First-principles data

ZnGa2GeO6 in P-3m1 was studied in BEEF-vdW, where its mean atomic volume equals 12 Å3/atom.